Calculated properties

## Li2ReBr6 in P-31m, No. 162
DFT-HSE06 results
remark: not the ground state
largest atomic spin magnetic moment: 2.661 Bohr magnetons

## CoPtF6 in R-3
WC results
largest atomic spin magnetic moment: 2.655 Bohr magnetons

## CrAlSe3 in Cmc21, No. 36
r2SCAN+rVV10 results
largest atomic spin magnetic moment: 3.053 Bohr magnetons

## Cd8Zn8SeO15 in R3m
DFT-PBEsol results
largest atomic spin magnetic moment: 0.025 Bohr magnetons

## MnAlSi in I4mm, (110) surface, 8.5 Å film
DFT-PBEsol results
largest atomic spin magnetic moment: 1.884 Bohr magnetons

## Li2OsCl6 in R-3, No. 148, two-dimensional structure, 2L
DFT-HSE06 results
largest atomic spin magnetic moment: 1.423 Bohr magnetons

## CsRb2IrO4 in I-4m2, No. 119
N12 results
largest atomic spin magnetic moment: 0.903 Bohr magnetons

## (100) trirutile-type nickel tantalate surface, 7.1 Å slab
DFT-PBEsol results
largest atomic spin magnetic moment: 1.554 Bohr magnetons

## Mo2V2S3Se5 in Pm, No. 6, Nb(Mo) (next to 4 S and 2 Se), 1 out of 4
DFT-HSE06 results
largest atomic spin magnetic moment: 1.289 Bohr magnetons

## CdI2-type vanadium dibromide, two-dimensional structure, 2L
rVV10 results
remark: not the ground state
largest atomic spin magnetic moment: 2.686 Bohr magnetons

## (100) Cs2ReFBr5 surface in I4mm, No. 107, 11.2 Å slab
r2SCAN+D3(BJ) results
remark: not the ground state
largest atomic spin magnetic moment: 1.618 Bohr magnetons

## BaLaMnNbO6 in P1, No. 1
v2-sregTM results
remark: not the ground state
largest atomic spin magnetic moment: 4.398 Bohr magnetons

## BeLa3LuS7 in P63, P substituting for S (site 1 of 3), 1 in 14
SOGGA results
largest atomic spin magnetic moment: 0.244 Bohr magnetons

## LiFeO3 in P1, No. 1
OFR2 results
remark: not the ground state
largest atomic spin magnetic moment: 2.188 Bohr magnetons

## MgCu2-type PuAl2
DFT-PBEsol results
largest atomic spin magnetic moment: 4.889 Bohr magnetons

## LiNbO3-type LiUO3
DFT-r2SCAN results
largest atomic spin magnetic moment: 1.095 Bohr magnetons

## (100) La3Fe2N3P2 surface in I4/mmm, No. 139, 3.8 Å slab
HISS results
largest atomic spin magnetic moment: 2.972 Bohr magnetons

## FrK2CrO4 in I-42m, No. 121
DFT-r2SCAN results
largest atomic spin magnetic moment: 0.810 Bohr magnetons

## BaSrRu2Te2O12 in C2, No. 5
DFT-HSE06 results
largest atomic spin magnetic moment: 1.323 Bohr magnetons
mixing energy relative to SrRuTeO6 and BaRuTeO6 in the P312 structure: 6.669 meV/atom

## L12 CrPt3 in Pm-3m, Co substituting for Pt, 1 in 24
HSEsol results
largest atomic spin magnetic moment: 3.428 Bohr magnetons

## (010) dicobalt diphosphate surface in P21/c, No. 14, 9.7 Å slab
DFT-r2SCAN results
remark: not the ground state
largest atomic spin magnetic moment: 2.648 Bohr magnetons

## (010) Rb2NaMnO4 surface in P21/m, No. 11, 14.9 Å slab
HSEsol results
largest atomic spin magnetic moment: 1.633 Bohr magnetons

## CaCoO2 in Cmmm, No. 65
DFT-r2SCAN results
largest atomic spin magnetic moment: 2.594 Bohr magnetons
electronic density of states near the Fermi level (within about 0.4 eV): 0.641 states/eV per atom
spin polarisation near the Fermi level: -92.50 %

## (10-10) Cs2ScCoBr6 surface in P-3m1, No. 164, 19.7 Å slab
DFT-r2SCAN results
largest atomic spin magnetic moment: 1.981 Bohr magnetons

## Cs2MnF2Cl4 in I4/mmm, (100) surface, 13.8 Å film
DFT-r2SCAN results
largest atomic spin magnetic moment: 2.677 Bohr magnetons

## La2FeSnO6 in R-3, No. 148
DFT-PBEsol results
remark: not the ground state
largest atomic spin magnetic moment: 3.417 Bohr magnetons

## Ba3Gd4O9 in R3, No. 146
DFT-PBEsol results
largest atomic spin magnetic moment: 6.839 Bohr magnetons

## CuNi2TeO6 in R3, No. 146, Ni(Te)×, 40-site supercell
r2SCAN+rVV10 results
remark: doubtful
largest atomic spin magnetic moment: 1.685 Bohr magnetons

## Cu2CrGaO4 in C2/m, No. 12
r2SCAN+rVV10 results
largest atomic spin magnetic moment: 2.554 Bohr magnetons

## Rb12Zn6PTe11 in P1, No. 1
DFT-PBEsol results
largest atomic spin magnetic moment: 0.384 Bohr magnetons

## FeWO4Cl in P4/nmm, No. 129, V(W)×, 28-site supercell
rVV10 results
remark: not the ground state; doubtful: the result may have an error that comes from the set-up or the analysis
largest atomic spin magnetic moment: 2.268 Bohr magnetons

## NaBa3Ru2O9 in P63/mmc, No. 194
optB86b-vdW results
remark: not the ground state
largest atomic spin magnetic moment: 1.515 Bohr magnetons